First-principles data

When the gas-phase ligand exchange TiI4 + BH3 → TiHI3 + BH2I is calculated with ωB97M-V//ωB97X-D3(BJ) (remark: not checked against measurements), the reaction enthalpy at 298 K is 83.3 kJ/mol, the Gibbs energy of reaction at 100 °C and 1 bar is 67.5 kJ/mol, the Gibbs energy of reaction at 200 °C and 1 bar is 62.6 kJ/mol, the Gibbs energy of reaction at 300 °C and 1 bar is 57.4 kJ/mol and the Gibbs energy of reaction at 400 °C and 1 bar is 52.2 kJ/mol.

We ran r2SCAN+rVV10 on a Pbcn ZrO2 (110) slab in vacuum (4 cation layers) (hkl in the 5.0 × 5.6 × 5.2 Å cell setting, 3 H2O/39 Å² adsorbed on each face) (remark: not checked against measurements; the Pbcn crystal isn't quite a minimum; it may have no barrier to the lower form; only metastable) and found that its energy relative to the bulk monoclinic (P21/c) phase and free H2O at 0 K is 47.1 meV per cation and its energy above the lowest structure found for this film is 59 meV per cation.

We ran LAK on r2SCAN geometries on an O atom (bonded to 3 In and 1 Ga; 2.95 Å from the defect) at an O vacancy (charge 0; the missing O was bonded to 3 Ga; nearest metals Ga at 1.7 Å, Ga at 1.9 Å, Ga at 2.4 Å, Ga at 2.8 Å and Zn at 3.3 Å) in a-InGaZnO4 cooled at a rate of 3 × 10¹² K/s (remark: such values missed their lab check; a learned potential made the glass) and found that its quadrupole coupling C_Q of ¹⁷O is -1.99 MHz.

When L21 SnTiNi2 (DFT-r2SCAN optimised crystal structure) is calculated with HSE06 + Boltzmann transport with a constant mean free path (remark: the same calculation in r2SCAN missed its lab check; the lattice has imaginary phonons at 295 K in one or more functionals), the apparent carrier density from the size of the mean Hall coefficient at 295 K is 1.79 ×10²² cm⁻³ and the Hall mobility at 295 K per nm of mean free path is 2.42 cm²/(V s).

When lithium substituting for zinc at the 180-degree domain wall on (11-20) in wurtzite ZnO (armchair domain wall, defect charge -1, wall area per defect 116 Å², moving as a flat plane) is calculated with r2SCAN on r2SCAN+rVV10 geometries (remark: not checked against measurements; uncorrected for its images' field, which can attract the wall), the barrier for the wall to step through the defect (easier direction) is 0.937 eV, the barrier for the wall to step through the defect (harder direction) is 0.937 eV, the highest overall climb for the wall to pass the defect (easier direction) is 0.988 eV and the highest overall climb for the wall to pass the defect (harder direction) is 0.988 eV.

When the etch step HBr(g) → Br (on 2 Cu) + H (on 3 Cu) (HBr breaking its H-Br bond) on clean Cu(110) (in-plane supercell area: 1.08 nm2) is calculated with r2SCAN+rVV10, the zero-point correction to the reaction energy (from the separated reactants to the product) is 0.02 eV.

When the gas-phase ligand exchange TiCl4 + SiH(CH3)3 → TiHCl3 + SiCl(CH3)3 is calculated with ωB97X-D3(BJ), the Ti-H distance (new bond in the first product) is 1.65 Å, the Ti-H Mayer bond order (new bond in the first product) is 0.97, the Hirshfeld charge on the Ti in the first product is 0.44 e, the Si-Cl distance (new bond in the second product) is 2.08 Å, the Si-Cl Mayer bond order (new bond in the second product) is 1.09 and the Hirshfeld charge on the Si in the second product is 0.39 e.

We ran r2SCAN + Landauer transport on Mn substituting for Ni at the (110) twin boundary in MnP-type NiSi (1.47 solute atoms per nm²) (remark: this method missed its lab check on pure metals' clean boundaries; the functionals differ widely on the added resistance; what a magnetic solute adds depends strongly on the functional; the functionals differ on the solute's moment; may not be converged) and found that its specific resistance of one spin channel alone (spin up) is 2.47 fΩ m² and its specific resistance of one spin channel alone (spin down) is 2.78 fΩ m².

We ran PBEsol on the 180° domain wall on (10-10) in R3c LiNbO3 (the X wall, at -3% biaxial strain across the polar axis) (remark: not checked against measurements) and found that its wall energy is 182 mJ/m², its barrier for the whole wall to move one step is 33.4 mJ/m² and its change in polarization across the wall is 174.4 μC/cm².

When Ta(NH)Cl4* → TaNCl4* + H* on the N-terminated ε-TaN(10-11) surface is calculated with harmonic transition-state theory on RPBE//rev-vdW-DF2 (remark: a bond is so stretched that an adsorbate may be little more than its pieces; the barrier may be far too high, as the path may not begin at the reactant's lowest pose), the log10 of the forward rate constant in s⁻¹ (200 °C) is -7.0, the log10 of the forward rate constant in s⁻¹ (300 °C) is -3.6 and the log10 of the forward rate constant in s⁻¹ (400 °C) is -1.2.

When the etch step (*Si)2GeF2 + HF(g) + H2O(g) → (*Si)GeF3 + *SiH + H2O(g) (HF breaking the Ge-Si back bond, with H2O as the proton's relay; once the site has reacted with 1 HF) on Si0.5Ge0.5(100)-(2×1), with one H on each dimer atom (at a site where one Ge atom starts bonded to F at 1.74, F at 1.76, Si at 2.39, Si at 2.39 Å, 1.22 nm² cell) is calculated with r2SCAN+rVV10 (remark: one random arrangement of the alloy), the Ge-F distance at the transition state (a bond that the reaction forms) is 1.78 Å, the O-H distance at the transition state (a bond that the reaction forms) is 0.97 Å, the Si-H distance at the transition state (a bond that the reaction forms) is 1.81 Å, the F-H distance at the transition state (a bond that the reaction breaks) is 2.57 Å, the O-H distance at the transition state (a bond that the reaction breaks) is 1.26 Å and the Ge-Si distance at the transition state (a bond that the reaction breaks) is 2.84 Å.

When a short-circuited Ru(0001)/HfO2(111)/Ru(0001) capacitor with a polar Pca2_1 film (6 cation planes thick, hcp Ru strained to fit the film, abrupt single-domain model, polarization counted from cubic fluorite, polarized from bottom to top, with one O vacancy just above cation plane 1 from the bottom (by its place in the cubic fluorite), on a site that is fourfold in the bulk, one per 45 Å², neutral cell) is calculated with RPBE on r2SCAN+rVV10 geometries (remark: not checked against measurements), the vacancy formation energy (relative to O2 at 0 K, uncorrected) is 4.16 eV.

When the surface reaction CH2NH_ads → CHNH_ads + H_ads on single-crystal Ru(0001) is calculated with rev-vdW-DF2, the C-H distance in the transition state (breaking bond) is 1.50 Å, the magnitude of the transition state's imaginary frequency (rigid slab) is 756 cm-1, the net Bader charge on the adsorbate in the transition state is -0.46 e and the zero-point correction to the forward barrier is -0.13 eV.

When body-centered cubic magnesium (DFT-r2SCAN optimised crystal structure) is calculated with LAK (remark: the lattice has imaginary phonons at 295 K in one or more functionals), the mean Fermi velocity is 12.8 ×10⁵ m/s.

We ran CCSD(T)//PBE0-D3(BJ) on the gas-phase reaction Al(EtCp)(CH3)2 → AlH(CH3)2 + cyclo[C(CHCH3)CHCHCHCH] (remark: the same calculation in ωB97M-V missed its lab check on main-group barriers; the saddle lies below the separated products; a bond opens before this saddle, over an unknown barrier) and found that its activation enthalpy at 298 K (one step) is 165.2 kJ/mol.

We ran harmonic transition-state theory on rev-vdW-DF2 on the surface reaction CH3_ads → CH2_ads + H_ads on single-crystal Rh(111) (remark: this method missed its lab check on barriers) and found that its log10 of the forward rate constant in s⁻¹ (200 °C) is 9.6, its log10 of the forward rate constant in s⁻¹ (300 °C) is 10.2, its log10 of the forward rate constant in s⁻¹ (400 °C) is 10.6 and its log10 of the backward rate constant in s⁻¹ (300 °C, per site at unit coverages) is 7.9.

When a wurtzite Al0.67Sc0.33N(0001) capacitor with short-circuited Al(111) electrodes (8 cation planes thick, ordered alloy with zigzag chains of the rarer cation, fcc Al strained to fit the film, abrupt single-domain model, with 1/3 F added for each outermost cation at its top interface, at the top electrode) is calculated with TASK on r2SCAN+rVV10 geometries (remark: the same calculation in r2SCAN+rVV10 missed its lab check; an electrode reconstructed; includes any change in the interface's bonding), the change in the electron barrier on polarization switching (pointing away from the electrode minus toward it) is 1.13 eV.

When amorphous indium zinc oxide (1:3 In:Zn) with one O replaced by F (on a host O site, original nearest neighbours Zn (1.99 Å), Zn (2.02 Å), In (2.13 Å) and In (2.30 Å)) is calculated with DD-PBE0 (remark: a learned potential made the glass; not checked against measurements; one site in one model), the transition level below conduction band (+1/-1) is -0.44 eV.

We ran PBEsol on a zirconium substitutional on carbon in zinc-blende silicon carbide (q = +2, Zr displaced from the lattice site on relaxation, similar to a vacancy–interstitial complex) (remark: from a small supercell, whose images affect the defect strongly) and found that its distance from Zr to C (the 3 nearest C among the neighbors of Zr and of its starting site) is 2.19 Å, its stretching force constant between Zr and C (the 3 nearest C among the neighbors of Zr and of its starting site) is 10.0 eV/Å², its distance from Zr to Si (the 3 nearest Si among the neighbors of Zr and of its starting site) is 2.36 Å, its stretching force constant between Zr and Si (the 3 nearest Si among the neighbors of Zr and of its starting site) is 17.3 eV/Å², its distance from Zr to Si (the 4th nearest Si among the neighbors of Zr and of its starting site) is 2.98 Å and its stretching force constant between Zr and Si (the 4th nearest Si among the neighbors of Zr and of its starting site) is 1.9 eV/Å².

We ran ωB97M-V//ωB97X-D3(BJ) on gaseous V(SiH3)3 (name: tris(silyl)vanadium) and found that its ground-state spin multiplicity is 3.

We ran ωB97M-V//r2SCAN+rVV10 on the reaction O-[C3H9Si]* + Ru(acac)2(CO)2 → O-Ru(acac)(CO)2* + [C3H9Si]acac (Ru(acac)2(CO)2 = bis(acetylacetonato)dicarbonylruthenium) at a full inhibitor layer of (dimethylamino)trimethylsilane (bound by SiMe3(NMe2) + H* → SiC3H9* + C2H7N; 2.8 per nm²), less one molecule per cell, on a-SiO2 (4.1 OH/nm²) (1.45 nm² periodic slab model) (remark: not checked against measurements; a higher saddle may lie on the way; one patch of a glass that a learned potential made; the slab has a lower form) and found that its transition-state energy (relative to the separated reactants) is 1.97 eV.

When a beryllium substitutional in cubic carbon (C) (Fd-3m) (defect charge -2, carrier-phonon scattering not included) is calculated with PBEsol (partly with r2SCAN force constants) + T-matrix and Boltzmann transport (remark: the same calculation in r2SCAN missed its lab check on dopants that give free carriers; from a small supercell, whose images affect the defect strongly), the threshold defect concentration (lowering the lattice thermal conductivity at 300 K by 10%) is 8.9e+18 cm⁻³ and the threshold defect concentration (lowering the lattice thermal conductivity at 300 K by 50%) is 1.6e+20 cm⁻³.

When an O atom (bonded to 2 In and 2 Zn; to 2 In and 1 Zn without the defect; 3.66 Å from the defect) at interstitial H (charge +1; as a hydroxyl; nearest metals Zn at 2.4 Å, In at 2.7 Å, In at 2.7 Å, In at 2.7 Å and Ga at 3.4 Å) in a-InGaZnO (In:Ga:Zn = 3:1:2) is calculated with r2SCAN (remark: not checked against measurements; a learned potential made the glass; without the cell's charged background, about 0.2 eV higher per unit of positive charge; with the core hole its sign may differ), the initial-state O 1s binding-energy shift (relative to its element's mean in the defect-free film) is 0.24 eV and the initial-state O 1s binding-energy shift (relative to the same atom without the defect) is 0.20 eV.

We ran r2SCAN with a full core hole on an O atom (neighbours In at 2.09 Å (which has 6 O), In at 2.13 Å (5 O), In at 2.13 Å (5 O)) in indium gallium oxide (amorphous, 3 In per 1 Ga) (defect-free, quenched sample 1, rearranged to a lower-energy structure, broadened by 1 eV, energy axis aligned to the experimental ZnO peak) (remark: such values missed their lab check; a learned potential made the glass) and found that its onset of the O K-edge absorption (where the cross-section reaches 0.25 Mb) is 531.12 eV, its centroid of the O K-edge absorption (over 528 to 548 eV) is 538.14 eV, its peak energy of the O K-edge absorption (1st of 3 peaks) is 532.9 eV, its peak energy of the O K-edge absorption (2nd of 3 peaks) is 538.5 eV and its peak energy of the O K-edge absorption (3rd of 3 peaks) is 542.2 eV.